{"formula": "UAl3", "sg": "Pm-3m", "case": "(111) surface, 4.9 Å film", "xc": "GGA-PBEsol", "remark": "not the ground state", "specific surface energy [J/m^2]": 1.67}
{"formula": "Ti3Co2Au3(10-10) slab", "sg": "P-62m", "case": "5.9 Å film", "xc": "HSEsol", "remark": "doubtful: it includes the strain energy of another functional's geometry", "specific surface energy [J/m^2]": 2.75}
{"formula": "ordered Sc0.75In0.25N(001) slab", "sg": "Pmmn", "case": "12.7 Å film", "xc": "r²SCAN", "specific surface energy [J/m^2]": 1.96}
{"formula": "Sc6RuP2(10-10) slab", "sg": "P-62m", "case": "6.2 Å film", "xc": "MACE-MPA-0 (machine-learned potential)", "specific surface energy [J/m^2]": 1.05}
{"formula": "SrSc2In3(101) slab", "sg": "P4/mmm", "case": "10.4 Å film", "xc": "GGA-PBEsol", "specific surface energy [J/m^2]": 1.05}
{"formula": "Y6PSe3S2(010) slab", "sg": "C2/m", "case": "5.9 Å film", "xc": "r2SCAN+rVV10", "specific surface energy [J/m^2]": 1.19}
{"formula": "Ru2PtAl3(010) slab", "sg": "Cmmm", "case": "12.6 Å film", "xc": "PET-OMat-S (machine-learned potential)", "specific surface energy [J/m^2]": 2.24}
{"formula": "HfAu5(100) slab", "sg": "C2/m", "case": "17.6 Å film", "xc": "GGA-PBEsol", "specific surface energy [J/m^2]": 1.27}
{"formula": "NaO2Cl(100) slab", "sg": "C2/c", "case": "5.8 Å film", "xc": "MACE-MPA-0 (machine-learned potential)", "specific surface energy [J/m^2]": 0.24}
{"formula": "CdSnBi2(110) slab", "sg": "I-42d", "case": "9.5 Å film", "xc": "HSE", "remark": "doubtful: it includes the strain energy of another functional's geometry", "specific surface energy [J/m^2]": 0.32}
{"formula": "InBi(010) slab", "sg": "Pmmn", "case": "16.9 Å film", "xc": "LDA", "remark": "doubtful: it includes the strain energy of another functional's geometry", "specific surface energy [J/m^2]": 0.52}
{"formula": "ordered Cs0.5Na0.5CdSb(11-20) slab", "sg": "P-3m1", "case": "12.1 Å film", "xc": "MACE-MPA-0 (machine-learned potential)", "specific surface energy [J/m^2]": 0.36}
{"formula": "LiCaAs(001) slab", "sg": "Pnma", "case": "3.9 Å film", "xc": "MS0", "remark": "doubtful: it includes the strain energy of another functional's geometry", "specific surface energy [J/m^2]": 0.75}
{"formula": "YPdAs", "sg": "Pnma", "case": "(100) surface, 13.9 Å film", "xc": "HISS+SOC", "remark": "doubtful: it includes the strain energy of another functional's geometry", "specific surface energy [J/m^2]": 1.49}
{"formula": "Ba2Sr6Au(111) slab", "sg": "Fm-3m", "case": "7.0 Å film", "xc": "HSE03", "remark": "doubtful: it includes the strain energy of another functional's geometry", "specific surface energy [J/m^2]": 0.29}
{"formula": "RuFe2Al3(110) slab", "sg": "P4/mmm", "case": "8.2 Å film", "xc": "GGA-PBEsol", "specific surface energy [J/m^2]": 2.25}
{"formula": "NaLaSe2", "sg": "R-3m", "case": "(10-10) surface, 12.5 Å film", "xc": "sX-LDA", "remark": "doubtful: it includes the strain energy of another functional's geometry", "specific surface energy [J/m^2]": 0.87}
{"formula": "Mg3Hf2(11-20) slab", "sg": "R-3m", "case": "11.1 Å film", "xc": "LDA", "remark": "doubtful: it includes the strain energy of another functional's geometry", "specific surface energy [J/m^2]": 1.46}
{"formula": "Ca4Ga2Al(0001) slab", "sg": "R-3m", "case": "16.7 Å film", "xc": "r²SCAN", "specific surface energy [J/m^2]": 0.46}
{"formula": "MgYSc4(110) slab", "sg": "P4/mmm", "case": "9.4 Å film", "xc": "r2SCAN+D3(BJ)+SOC", "remark": "doubtful: it includes the strain energy of another functional's geometry", "specific surface energy [J/m^2]": 1.26}
{"formula": "PdCuGa", "sg": "I4mm", "case": "(100) surface, 7.7 Å film", "xc": "PET-MAD-S 1.6 (machine-learned potential)", "specific surface energy [J/m^2]": 1.56}
{"formula": "SrCaGe(100) slab", "sg": "P4/nmm", "case": "7.3 Å film", "xc": "PBEsol+D3(BJ)", "remark": "doubtful: it includes the strain energy of another functional's geometry", "specific surface energy [J/m^2]": 0.92}
{"formula": "YCo4Sn2Ge4(001) slab", "sg": "I-42m", "case": "8.3 Å film", "xc": "LDA", "remark": "doubtful: it includes the strain energy of another functional's geometry", "specific surface energy [J/m^2]": 1.69}
{"formula": "LiSrZnF6(11-20) slab", "sg": "P312", "case": "7.7 Å film", "xc": "r²SCAN", "specific surface energy [J/m^2]": 0.50}